Computed values

Q: What does optPBE-vdW give for Bi2Au3Rb2Cs (space group R-3m, no. 166)?
A: The formation energy from the elements is -0.5 eV atom⁻¹.

Task: estimate the PET-OMAD-S (machine-learned potential) result for ScPbSnI7 (space group Cm, no. 8).
Answer: formation energy from the elements -1.0 eV atom⁻¹

Task: estimate the r²SCAN result for Os2Ca2Ge2C (space group C2/m, no. 12).
Answer: formation energy from the elements -0.5 eV atom⁻¹

Task: estimate the vdW-DF2 result for Tl4O4ClFI2 (space group Fmm2, no. 42).
Answer: formation energy from the elements -0.8 eV atom⁻¹

Q: What does GGA-PBEsol give for Au2RbCsCl2F4 (space group Cm, no. 8)?
A: The formation energy from the elements is -1.5 eV atom⁻¹.

Q: What does GGA-PBEsol give for HgCu2SiS4 (space group Pc, no. 7)?
A: The formation energy from the elements is -0.4 eV atom⁻¹.

Task: estimate the optPBE-vdW result for AlTaHf2C4 (space group Pmmm, no. 47).
Answer: formation energy from the elements -0.6 eV atom⁻¹

Q: What does r²SCAN give for AuLuO2 (space group R-3m, no. 166)?
A: The formation energy from the elements is -2.5 eV atom⁻¹.

Q: What does r²SCAN give for RhW3 (space group Fm-3m, no. 225)?
A: The formation energy from the elements is 0.3 eV atom⁻¹.

Task: estimate the r²SCAN result for AlGa3In2As6 (space group Pmm2, no. 25).
Answer: formation energy from the elements -0.4 eV atom⁻¹

Q: What does GGA-PBEsol give for Sc2O2Te (space group P-3m1, no. 164)?
A: The formation energy from the elements is -2.8 eV atom⁻¹.

Task: estimate the LDA result for NiBaGe (space group P4/nmm, no. 129) (remark: doubtful: it includes the strain energy of another functional's geometry).
Answer: formation energy from the elements -0.5 eV atom⁻¹

Task: estimate the rSCAN result for CaMg2BiAs (space group P3m1) (remark: doubtful: it includes the strain energy of another functional's geometry).
Answer: formation energy from the elements -0.9 eV atom⁻¹

Task: estimate the GGA-PBEsol result for Ta2NiAl3 (space group P63/mmc).
Answer: formation energy from the elements -0.5 eV atom⁻¹

Task: estimate the MS1 result for La2MgGeO6 (space group C2/m, no. 12).
Answer: formation energy from the elements -3.0 eV atom⁻¹

Task: estimate the r²SCAN result for CuInMg (space group P4/nmm, no. 129).
Answer: formation energy from the elements 0.0 eV atom⁻¹

Q: What does GGA-PBEsol give for NbV4B4 (space group I4/m, no. 87)?
A: The formation energy from the elements is -0.4 eV atom⁻¹.

Q: What does SevenNet-0 (machine-learned potential) give for CrNi2 (space group Cmcm)?
A: The formation energy from the elements is -0.1 eV atom⁻¹.

Task: estimate the PET-MAD-S 1.6 (machine-learned potential) result for PdTaGe (space group P6_3mc, no. 186).
Answer: formation energy from the elements -0.2 eV atom⁻¹

Task: estimate the vdW-DF-cx result for PbTlTeI (space group R3m, no. 160).
Answer: formation energy from the elements -0.6 eV atom⁻¹

Q: What does PET-OMat-S (machine-learned potential) give for Bi2CdBa2 (space group Cmc2_1, no. 36)?
A: The formation energy from the elements is -0.7 eV atom⁻¹.

Q: What does HSE give for NiCo2Si3 (space group C2/m, no. 12)?
A: The formation energy from the elements is -0.2 eV atom⁻¹.

Q: What does LDA give for TiSiO4 (space group F-43m, no. 216)?
A: The formation energy from the elements is -3.1 eV atom⁻¹.

Q: What does SevenNet-0 (machine-learned potential) give for FeMn2CrZr2 (space group C2/m, no. 12)?
A: The formation energy from the elements is -0.2 eV atom⁻¹.

Task: estimate the r²SCAN result for PbSiCSn (space group R3m, no. 160).
Answer: formation energy from the elements 0.6 eV atom⁻¹

Task: estimate the PET-OMat-S (machine-learned potential) result for Sr4Ir4AlCdSi2 (space group I4mm).
Answer: formation energy from the elements -0.6 eV atom⁻¹

Task: estimate the optB88-vdW result for Mg3GeC2N6 (space group C2/m, no. 12) (remark: doubtful: it includes the strain energy of another functional's geometry).
Answer: formation energy from the elements -0.6 eV atom⁻¹

Q: What does MS1 give for Mg6SnO8 (space group Fm-3m)?
A: The formation energy from the elements is -2.6 eV atom⁻¹.

Q: What does optB86b-vdW give for CuPt3Ca2 (space group R-3m, no. 166)?
A: The formation energy from the elements is -0.8 eV atom⁻¹.

Task: estimate the r²SCAN+rVV10 result for MoWTa2P4 (space group Pmm2, no. 25) (remark: doubtful: it includes the strain energy of another functional's geometry).
Answer: formation energy from the elements -0.8 eV atom⁻¹

Task: estimate the r²SCAN+D3(BJ) result for Bi2P2Te4I3Br (space group Cm, no. 8).
Answer: formation energy from the elements -0.3 eV atom⁻¹

Task: estimate the HSE result for NiTi3 (space group P4/mmm, no. 123).
Answer: formation energy from the elements -0.1 eV atom⁻¹